First-principles data

According to rev-vdW-DF2, rhombohedral copper dioxide in R-3m has a calculated electronic band gap of 0.0 eV.
According to hybrid DFT (HSE06), the (110) surface of YScAgCu in P4mm (11.9 Å film) has a calculated electronic band gap of 0.0 eV.
According to MS0, trigonal Co2Cu3Ni in P3m1 has a calculated electronic band gap of 0.0 eV.
At the HISS level, tetragonal Fe2TaTi5 in P-4m2 (remark: doubtful: it relaxed to a cell whose proportions differ from the given one's by over 8%) shows a calculated electronic band gap of 0.0 eV.
According to optB86b-vdW, hexagonal Ge2Hf3SiTi3 in P-62m has a calculated electronic band gap of 0.0 eV.
According to N12-SX, a slab cut parallel to the (001) plane of Bi2GaIn6 (roughly 8 angstroms thick, using the ordered phase's crystallographic axes) has a calculated electronic band gap of 0.0 eV.
According to hybrid DFT (HSE06), cubic Ca2PdPt in Fm-3m has a calculated electronic band gap of 0.0 eV.
At the hybrid DFT (HSE06) level, trigonal Cl6Mn2Pb in P-31m shows a calculated electronic band gap of 4.3 eV.
At the HSE06+D3(BJ) level, BiAsSe2S in C2/m shows a calculated electronic band gap of 0.6 eV.
At the DFT-PBEsol level, the (1 1 0) facet of tetragonal AlCo2W in P4/mmm (5.7 Å slab) shows a calculated electronic band gap of 0.0 eV.
At the DFT-PBEsol level, BaPdP in I41md shows a calculated electronic band gap of 0.0 eV.
Experimentally, bulk Al2S3 (P61) has a band gap of 4.1 eV. At the DFT-PBEsol level, the (100) surface of Al2S3 in C2/m (22.3 Å film) shows a calculated electronic band gap of 1.6 eV.
According to MS1, Fe3Si4 in C2/m has a calculated electronic band gap of 0.0 eV.
At the hybrid DFT (HSE06) level, the (1 1 0) facet of monoclinic N3Ti2Zr2 in C2/m (9.0 Å slab) shows a calculated electronic band gap of 0.0 eV.
At the HSE12s level, the (1 1 0) facet of cubic CaSiSr in F-43m (12.9 Å slab) shows a calculated electronic band gap of 0.6 eV.
At the DFT (r2SCAN) level, monoclinic MgPbSe2 in C2/m shows a calculated electronic band gap of 1.3 eV.